DFT results

PBEsol on r2SCAN geometries run on copper interstitial in hydrogenated SiCN glass, 39 at.% hydrogen, Fermi energy at midgap (remark: not checked against measurements; the glass is a bond-switching model; no lower charge was tried) finished: most stable charge state = 1 e
LDA on r2SCAN+rVV10 geometries run on Y dopant on the Hf site at the 180° (100) domain wall in orthorhombic Pca2_1 Hf₀.₅Zr₀.₅O₂, with the tetragonal pattern reversed and the polar layers in register, cations ordered in planes that alternate along c, charge -1, defect at (0, 0, 0) of the non-polar parent's cell, one defect per 51 Å² of wall, wall moving with oxygen crossing the cation plane (remark: not checked against measurements; uncorrected for its images' field, which can attract the wall) finished: barrier for the wall to step through the defect (easier direction) = 0.025 eV, barrier for the wall to step through the defect (harder direction) = 0.165 eV, highest overall climb for the wall to pass the defect (easier direction) = 0.276 eV, highest overall climb for the wall to pass the defect (harder direction) = 0.284 eV
r2SCAN+rVV10 run on hydrogenated amorphous silicon carbon nitride (SiCN:H) with 39 at.% H (model composition Si₃₆N₂₂C₂₈H₅₄), reaction Si-C + CH3OH → Si-OCH3 + H-C of one molecule with one Si-C bond, one bond of length 1.89 Å, chosen for low product energy, between the attacked Si (bound to 1 H, 1 N and 2 C) and the departing C (bound to 1 H and 3 Si, at 90°, 110° and 146° to the bond) (remark: barely checked against measurements; the glass is a bond-switching model; probably about 0.2 eV too low, to judge by coupled cluster on molecules) finished: transition-state energy (relative to the free gas and the empty glass) = 1.14 eV, activation barrier (from the molecule's lowest state beside the bond) = 1.73 eV
r2SCAN+rVV10 run on free-standing (100) slab of polar orthorhombic (Pca21) Hf₀.₅Zr₀.₅O₂ with 3 cation layers, clean slab, c as the polar axis, Hf layers alternating with Zr layers, sides named by the initial, as-cut polarization (remark: not checked against measurements; the film left that phase as it relaxed, and what it became depends on the search) finished: excess stress per face along the cell's 5.04 Å edge (positive if tensile) = 0.70 N/m, excess stress per face perpendicular to the cell's 5.04 Å edge (positive if tensile) = 0.81 N/m, magnitude of the shear excess stress per face along the cell's 5.04 Å edge = 0.22 N/m
hybrid DFT (HSE06) run on zinc-blende SiGe (space group F4̄3m), Si vacancy defect, an ordered alloy, charge -3, spin 1/2, about C2v symmetry, nucleus: Si with 4 Ge at 2.40 to 2.43 Å, 2.43 Å from the atom with the most spin, mean of 4 alike (remark: the isotropic part lacks core polarization) finished: principal ²⁹Si hyperfine value (smallest in size) = -1.55 MHz, principal ²⁹Si hyperfine value (middle in size) = -2.66 MHz, principal ²⁹Si hyperfine value (largest in size) = -6.83 MHz
a collision-limit estimate on r2SCAN-D4//PBE0-D3(BJ) run on gas-phase reaction NbF4Br → NbF4 + Br (remark: not checked against measurements) finished: log10 of an upper bound on the high-pressure rate constant in s⁻¹ (200 °C) = -17.4, log10 of an upper bound on the high-pressure rate constant in s⁻¹ (300 °C) = -11.4, log10 of an upper bound on the high-pressure rate constant in s⁻¹ (400 °C) = -7.2
harmonic transition-state theory on optB88-vdW//rev-vdW-DF2 run on IrCl* → Ir* + Cl* on the Al,Ir-terminated (110) face of IrAl (remark: the same calculation in rev-vdW-DF2 missed its lab check on barriers) finished: log10 of the forward rate constant in s⁻¹ (200 °C) = 5.7, log10 of the forward rate constant in s⁻¹ (300 °C) = 6.9, log10 of the forward rate constant in s⁻¹ (400 °C) = 7.7, log10 of the backward rate constant in s⁻¹ (300 °C, per site at unit coverages) = 11.6
HSE06 on r2SCAN+rVV10 geometries run on freestanding HfO₂ membrane with (010) faces and 2 cation layers, derived from the centrosymmetric Pbcn polymorph, clean slab, indexed to a 4.9 × 5.7 × 5.2 Å bulk cell (remark: not checked against measurements) finished: surface energy (mean of both faces) = 1.35 J/m², energy relative to the bulk monoclinic (P21/c) phase = 1143.3 meV per cation, energy of the crystal that it was cut from relative to the bulk monoclinic (P21/c) phase = 65.5 meV per cation, magnitude of the difference between its faces' vacuum levels = 0.00 eV
hybrid DFT (HSE06) run on InGaZnO₄ (space group P2/m), complex formed by Li substituting for Zn and Ga on the Zn site, no cation disorder, lowest-energy defect geometry at each charge (remark: not checked against measurements) finished: relaxation volume (charge 0) = -4.8 Å³, slope of the formation energy with tensile biaxial strain in the (001) plane (charge 0) = 31 meV/%, slope of the formation energy with tensile strain under uniaxial stress along [100] (charge 0) = 12 meV/%
rev-vdW-DF2 run on fragmentation of surface-bound SiO into adsorbed O and Si atoms on the Si-terminated (011) facet of PtSi (Miller indices for b < a < c) (remark: not checked against measurements; the surface itself rearranges) finished: reaction energy (each species adsorbed separately) = 0.93 eV
ωB97X-D3(BJ) run on gaseous YHEt2⁻, doublet, rearranged, anion of: diethylhydridoyttrium finished: shortest Y-H distance = 2.063 Å, shortest Y-C distance = 2.385 Å
B2GP-PLYP-D3(BJ)//ωB97X-D3(BJ) run on gas-phase dissociation S(OH)(OEt) → S(OEt) + OH (remark: not checked against measurements) finished: bond dissociation energy at 0 K = 3.01 eV
r2SCAN+rVV10 run on polar orthorhombic (Pca21) HfO₂ with Mn on 3.12% of the cation sites and compensating vacancies on 1.56% of the O sites, 0 GPa, Hf₃₁MnO₆₃ quasirandom supercell, single configuration finished: volume per cation site = 33.13 Å³, mean polar displacement of the anions from their fluorite sites = 0.277 Å, net spin moment of the cell (from a start with parallel spins) = 5 μB
transition-state theory on r2SCAN+rVV10 run on a-SiO₂ slab with 4.1 surface OH per nm², reaction [C4H12NSi]* + Ru(chd)(CO)3 → [C4H12NSi]Ru(chd)(CO)2* + CO (Ru(chd)(CO)3 = tricarbonyl(1,3-cyclohexadiene)ruthenium) at a full inhibitor layer of bis(dimethylamino)dimethylsilane (bound by SiMe2(NMe2)2 + H* → SiC4H12N* + C2H7N; 2.1 per nm²), less one molecule per cell,, supercell area 1.45 nm², p_gas = 10 Pa (remark: not checked against measurements; an unconfirmed saddle; one patch of a glass that a learned potential made; the reference layer relaxed to a lower form; the slab has a lower form; with estimated vibrations) finished: log10 of the prefactor of the reaction from the adsorbed state in s⁻¹ (250 °C) = 14.5, log10 of the rate constant of the reaction from the adsorbed state in s⁻¹ (250 °C) = -4.9
RPBE//rev-vdW-DF2 run on SiH₃Cl adsorbate on the Si termination of TiSi(210) (axis convention b < c < a) (remark: the same calculation in rev-vdW-DF2 missed its lab check) finished: adsorption energy (negative if bound) = -0.52 eV, formation energy (against SiH4(g), HCl(g) and H2(g)) = -1.20 eV
r2SCAN + Landauer transport run on Σ31 (651)[-111] symmetric tilt grain boundary in fcc Ir (remark: this method missed its lab check; may not be converged) finished: specific resistance = 0.517 fΩ m², mean electron reflection probability = 51.0 %, Landauer conductance per area = 0.9867 ×10¹⁵ S/m²